Simulation summary

DD-PBE0 on HSE06 geometries run on monoclinic HfO2 in P21/c, Lu on Hf's site, charge 0, spin 1/2, about C1 symmetry, nucleus: O with 2 Hf at 2.00 to 2.09 Å and 1 Lu at 2.14 Å, 2.86 Å from the atom with the most spin (remark: a lower, rearranged state exists) finished: isotropic part of the ¹⁷O hyperfine tensor = -4.36 MHz, ¹⁷O dipolar hyperfine coupling T (A∥ = a_iso + 2T) = -4.59 MHz, ¹⁷O quadrupolar coupling constant CQ = 1.05 MHz, Voronoi spin population of the atom = 0.025 electrons